Formula & System & Theory & Remark & Quadrupole coupling C_Q of ¹⁷O [MHz] \\
\hline
a-InGaZnO₄ (cooling rate 270 K/ps) & O atom (bonded to 3 In; 2.93 Å from the defect) at an O vacancy holding two H (charge +2; as one H on metal and a hydroxyl; the missing O was bonded to 1 In, 1 Ga and 2 Zn; nearest metals Ga at 1.8 Å, In at 2.1 Å, Zn at 2.4 Å, Zn at 2.5 Å and In at 3.5 Å) & LAK on r²SCAN geometries & such values missed their lab check; a learned potential made the glass & 4.43 \\